Calculated properties

Formula  Space group  Case  Functional  Result
BaAu$_2$InBi  I$\bar{4}$m2, #119  -  PBEsol  average DOS within approximately ±0.2 eV of the Fermi level 0.490 states/eV per atom
body-centered cubic V  -  substitutional Y dopant (Y$_{\mathrm{V}}$), 1 out of 32  PBEsol  average DOS within approximately ±0.4 eV of the Fermi level 1.569 states/eV per atom
MgTl$_2$SiTe$_3$Se  Cm, #8  -  HSEsol  calculated band gap 1.1 eV
Mg$_3$AuAg$_2$  -  (101)-oriented slab, ~9 Å slab cut parallel to {310} of the cubic parent structure, with Cu occupying the outermost Ag sites  TM  average DOS within approximately ±0.2 eV of the Fermi level 0.371 states/eV per atom